| compound | symmetry | system | theory | remark | result | experimental value |
|---|---|---|---|---|---|---|
| L12 HfPt3 | Pm-3m | (211) surface | DFT (r2SCAN) | - | surface energy 2.34 J/m2 | - |
| YMg5Al9C10 | No. 8 | (101)-oriented surface | DFT (r2SCAN) | may be polar | surface energy 1.98 J/m2 | - |
| Cd2AsI | No. 55 | - | HSE06+D3 | - | net moment 0.00 μB/atom | - |
| Nb6Mo3PtIn2 | P42/mmc | - | DFT (r2SCAN) | - | density 10.07 g/cm³; energy above competing phases 138 meV/atom; cohesive energy 5.60 eV/atom; states at Fermi level 0.95 per eV per atom | - |
| Zr10Al9C16 | No. 194 | - | r²SCAN, with independent particles | - | film's extinction coefficient k at 248 nm 1.59; film's refractive index n at 248 nm 2.78 | - |
| ZnNi(BO3)2 | No. 148 | - | DFT (r2SCAN) | - | volume 8.5 Å³/atom | - |
| LiBa2C3F | P4/mbm | (111) surface | DFT (r2SCAN) | may be polar | surface energy 1.02 J/m2 | - |
| BeW6O12 | No. 146 | temperature: 300 | DFT (r2SCAN) | - | lattice thermal conductivity along c at 300 K by the Boltzmann equation in r2SCAN 19.45 W/(m K) | - |
| Cs4Cu2HgO4 | No. 12 | - | r²SCAN+U | - | density 5.37 g/cm³; energy above competing phases 38 meV/atom | - |
| Cs2PbSi | No. 88 | temperature: 300 | DFT (r2SCAN) | - | lattice thermal conductivity in its best direction at 300 K by the Boltzmann equation in r2SCAN 0.23 W/(m K); mean lattice thermal conductivity with one isotope of each element at 300 K by the Boltzmann equation in r2SCAN 0.22 W/(m K); share of the heat-carrying phonons' scattering that is by four-phonon collisions at 300 K by the Boltzmann equation in r2SCAN 9.3 %; free path beyond which half of the heat is carried at 300 K by the Boltzmann equation in r2SCAN 17.5 nm; lattice thermal conductivity along a at 300 K by the Boltzmann equation in r2SCAN 0.23 W/(m K); lattice thermal conductivity along b at 300 K by the Boltzmann equation in r2SCAN 0.23 W/(m K) | - |
| indium(II) oxide | No. 139 | - | DFT (r2SCAN) | - | energy of formation -1.54 eV/atom | - |
| Sr2NiO3 | No. 71 | - | DFT (r2SCAN) | - | energy of formation -2.40 eV/atom | - |
| MgTa2O4 | No. 58 | temperature: 300, grain: 20 | Boltzmann equation in the hybrid HSE06 | - | mean lattice thermal conductivity at 300 K by the Boltzmann equation in HSE06 36.16 W/(m K); lattice thermal conductivity in its worst direction at 300 K by the Boltzmann equation in HSE06 9.47 W/(m K); ratio of the best direction's lattice thermal conductivity to the worst's at 300 K by the Boltzmann equation in HSE06 5.80; mean width of the phonons, as a share of their frequency, at 300 K by the Boltzmann equation in HSE06 0.70 %; share of the lattice thermal conductivity that is tunnelling between modes at 300 K by the Boltzmann equation in HSE06 0.49 %; mean lattice thermal conductivity in HSE06 at 300 K in grains of 20 nm 9.3 W/(m K) | - |
| FeTe | I-4m2 | - | DFT (r2SCAN) | - | density 5.42 g/cm³; cohesive energy 3.42 eV/atom | FeTe (P4/nmm): cohesive energy 650 kJ/mol (heats of formation); FeTe (tetragonal, P4/nmm): density 6.8 g/cm³ (298 K) |
| dipotassium triselenide | No. 36 | - | r²SCAN+rVV10 | - | energy of formation -0.96 eV/atom | - |
| K3V5O14 | P31m | - | r²SCAN+rVV10 | - | lattice thermal conductivity in its best direction at 300 K by the Boltzmann equation in r2SCAN 1.46 W/(m K) | - |
| Ru2Al4Si | No. 62 | - | DFT (r2SCAN) | - | bulk modulus 147 GPa | - |
| Li6TaSe4Br3 | R3 | - | DFT (r2SCAN) | - | bulk modulus 24 GPa | - |
| LiAuSe | No. 129 | - | r²SCAN+D4 | - | calculated band gap 0.00 eV | - |
| BaCaMgTe3 | No. 62 | - | DFT (r2SCAN) | - | volume 35.1 Å³/atom | - |
| PdGaO2 | No. 166 | - | DFT (r2SCAN) | - | contrast of the reflectance between polarisations at 555 nm 4 points | - |
| AgThNSe | P4/nmm | - | hybrid DFT (HSE06) | - | net moment 0.00 μB/atom | - |
| vanadium(III) nitride | No. 139 | - | DFT (r2SCAN) | - | largest atomic moment 1.05 μB; magnetisation 0.00 T; size of the spin polarisation at Fermi level 0.00 %; lead of parallel spins over the best other order -94 meV per magnetic atom | - |
| Ba3Sn2O5S2 | No. 199 | - | r²SCAN+rVV10 | - | net moment 0.00 μB/atom | - |